DFT results

We ran r2SCAN-D4//ωB97X-D3(BJ) on gaseous NiCp(allyl) (name: (allyl)(cyclopentadienyl)nickel) (remark: not checked against measurements; the double hybrid and the other functionals disagree; this method's vertical and adiabatic electronic energies are in an impossible order, so at least one is poor) and found that its VIE is 6.80 eV. We ran rev-vdW-DF2 on hexafluorobutadiene adsorbed on bare Ta(110) (coverage 0.81 per nm², reacted: split into 4 × F (on Ta) and C4F2 (on Ta), 4 C-F bonds opened) (remark: the same calculation in r2SCAN+rVV10 missed its lab check; other products may be lower) and found that its energy change on reactive adsorption of the gas-phase molecule (negative if exothermic) is -14.11 eV. When an In atom (neighbours O at 2.13, 2.14, 2.15, 2.16, 2.21 and 2.29 Å; nearest metal Zn at 3.04 Å) in amorphous In-Zn oxide (In:Zn = 1:5) (defect-free, quenched sample 5) is calculated with LAK ΔSCF on r2SCAN geometries (remark: not checked against measurements; a learned potential made the glass), the In 3d core-level shift (CLS) from the mean In binding energy in the pristine film is -0.39 eV. When a (V_O + 2F) defect near the interface of orthorhombic Hf<sub>0.5</sub>Zr<sub>0.5</sub>O<sub>2</sub>(100) on an amorphous SiO<sub>2</sub> layer (1.9 Å into the a-SiO<sub>2</sub> from interface 1) is calculated with HISS (remark: one site in one model; shallow levels aren't counted), the stable charge across the gap of orthorhombic Hf0.5Zr0.5O2 is 0.00 e. When the reaction ZrI<sub>4</sub>(g) + 4/3 Si<sub>3</sub>H<sub>8</sub>(g) → ZrSi<sub>2</sub>(s) + 2 SiI<sub>2</sub>(g) + 16/3 H<sub>2</sub>(g) is calculated with r2SCAN+rVV10//rev-vdW-DF2 (remark: this method missed its lab check, putting depositions too far uphill), the ΔE<sub>rxn</sub> (electronic) is 3.16 eV, the Δ<sub>r</sub>G at 200 °C, p<sub>i</sub> = 1 bar for every gas is 0.24 eV, the Δ<sub>r</sub>G at 300 °C, p<sub>i</sub> = 1 bar for every gas is -0.30 eV and the Δ<sub>r</sub>G at 400 °C, p<sub>i</sub> = 1 bar for every gas is -0.85 eV. When the reaction Ru(cymene)(tmm)* → Ru(cyclo[C(C(CH3)2)CHCHC(CH3)CHCH])(tmm)* + H* on Ru(0001) precovered with 7.5 O per nm² (1.59 nm² cell, cymene: p-cymene, tmm: trimethylenemethane) is calculated with harmonic transition-state theory on RPBE//rev-vdW-DF2 (remark: the barrier may be too high, as the path starts above the reactants' lowest state; may be too fast, as any rise to the separated fragments isn't counted; the reactant is unbound in this method, so this means little), the base-10 logarithm of the forward reaction rate constant in s⁻¹ at 200 °C is -11.6, the base-10 logarithm of the forward reaction rate constant in s⁻¹ at 300 °C is -7.4 and the base-10 logarithm of the forward reaction rate constant in s⁻¹ at 400 °C is -4.4. We ran DFT (r2SCAN) on an O atom (bonded to 2 In and 1 Ga; to 2 In and 2 Ga without the defect; 2.83 Å from the defect) at interstitial H (charge +1; as a hydroxyl; nearest metals In at 2.5 Å, In at 2.6 Å, In at 2.8 Å, Ga at 2.9 Å and In at 3.0 Å) in amorphous In-Ga oxide (In:Ga = 2:1) (remark: not checked against measurements; a learned potential made the glass; includes a lasting rearrangement of the glass; without the cell's charged background, about 0.2 eV higher per unit of positive charge; with the core hole its sign may differ) and found that its O 1s BE shift (initial state only) vs. mean O BE of the defect-free film is -0.17 eV and its O 1s BE shift (initial state only, same atom, defective minus pristine) is -0.49 eV. We ran DFT (r2SCAN) on amorphous Ta<sub>2</sub>O<sub>5</sub> with one added Co atom (charge q = +3, E<sub>F</sub> − E<sub>VBM</sub> = E<sub>g</sub>/2, mean of the per-cell minimum-energy sites) (remark: not checked against measurements; a learned potential made the glass) and found that its solution energy relative to bulk Co is 0.10 eV and its solution energy relative to a free Co atom is -4.53 eV. We ran r2SCAN-D4//ωB97X-D3(BJ) on the pre-reaction complex of the gas-phase oxidative addition Rh(acac)(CO) + H<sub>2</sub>S → RhH(acac)(SH)(CO) (singlet; acac: acetylacetonate) (remark: not checked against measurements) and found that its 298 K enthalpy referenced to the isolated reactants is -148.1 kJ mol⁻¹. When an F atom (bonded to C, and to Hf of the surface; one of 2 alike) of intact adsorbed CHF3 on pristine (001) facet of m-HfO<sub>2</sub> (adsorbed at a surface density of 0.95 × 10¹⁴ per cm²) is calculated with r2SCAN ΔSCF on r2SCAN+rVV10 geometries (remark: not checked against measurements; the surface is metastable, as it has a lower form; a bond of the surface opens), the E<sub>B</sub>(F 1s) − E<sub>B</sub>(F 1s, F bonded to C in CHF<sub>3</sub> gas) is 0.36 eV, the initial-state component of the F 1s binding energy shift with respect to F bound to C in gaseous CHF<sub>3</sub> is 2.05 eV and the core-hole screening part of the F 1s CLS relative to F bonded to C in an isolated CHF<sub>3</sub> molecule is -1.69 eV. We ran ωB97X-D3(BJ) on the reactant-side complex (gas-phase oxidative addition, W(CO)<sub>5</sub> + HBr → WHBr(CO)<sub>5</sub>) (S = 0) and found that its relative entropy at 298 K and 1 bar (vs. separated reactants) is -116.0 J/(mol K) and its overall charge on the first reactant's atoms by Hirshfeld (stockholder) partitioning is -0.24 e. We ran RPBE//rev-vdW-DF2 on the reaction Hf(MeCp)2(NH)* → Hf(MeCp)2N* + H* on Hf/N-terminated HfN(100) (remark: this method puts whole depositions too far uphill; an adsorbate's ring lies on the surface, and has nearly left its metal) and found that its reaction energy with each species adsorbed separately is 0.15 eV. We ran r2SCAN ΔSCF on a Zn atom (neighbours O at 1.97, 1.98 and 2.00 Å; H at 1.61 Å; nearest metal Zn at 2.82 Å; 1.61 Å from the defect) at an O vacancy holding one H (charge +1; as H on metal; the missing O was bonded to 1 In and 3 Zn; nearest metals Zn at 1.7 Å, Zn at 2.2 Å, In at 2.2 Å, Zn at 2.5 Å and Zn at 3.2 Å) in amorphous In-Zn oxide (In:Zn = 1:3) (remark: not checked against measurements; a learned potential made the glass; without the cell's charged background, about 0.2 eV higher per unit of positive charge) and found that its Zn 2p core-level shift (CLS) from the mean Zn binding energy in the pristine film is 0.60 eV. We ran ωB97M-V//ωB97X-D3(BJ) on the gas-phase dissociation Hf(vinyl)(NMe2)3⁻ → Hf(NMe2)3 + C2H3⁻ (remark: not checked against measurements; the ion is at best metastable) and found that its E<sub>diss</sub> at 0 K is 2.87 eV. When F on O's site next to La on Hf's site in HfZrO4 in Pc (polar orthorhombic phase, Hf and Zr in alternate (001) planes, charge -2, on the O site with 2 Zr at 2.04 to 2.16 Å and 1 Hf at 2.13 Å) is calculated with DFT (r2SCAN) (remark: such values missed their lab check), the initial-state ΔE<sub>B</sub>(O 1s), defective minus perfect crystal, for a single atom 3.3 Å from the defect centre (lower signed value of 2 site types there) is -0.51 eV, the O 1s BE(defective) − BE(pristine), initial state only, single atom, higher-valued of 2 kinds of site at 3.3 Å from the defect centre is -0.34 eV, the O 1s binding energy shift relative to defect-free bulk in the initial-state approximation (single atom 3.4 Å from the defect centre) is -0.21 eV, the O 1s binding energy shift relative to defect-free bulk in the initial-state approximation (single atom 3.5 Å from the defect centre) is -0.28 eV, the initial-state ΔE<sub>B</sub>(O 1s), defective minus perfect crystal, for a single atom 3.7 Å from the defect centre (lower signed value of 2 site types there) is -0.27 eV and the O 1s BE(defective) − BE(pristine), initial state only, single atom, higher-valued of 2 kinds of site at 3.7 Å from the defect centre is -0.02 eV. We ran ωB97M-V/SMD//B3LYP-D4 with no outer waters on the aqueous conversion of [MoO3(HPO4)]²⁻ (tetrahedral, singlet, ligand bound by 1 phosphoryl O, protonated at phosphoryl O) to [MoO2(PO4)(OH)(H2O)]²⁻ (octahedral, singlet, ligand bound by 2 phosphoryl O) (balanced by liquid water; ligand, in any protonation state: phosphate) (remark: not checked against measurements) and found that its standard Gibbs free energy change at 25 °C is 14.4 kJ mol⁻¹.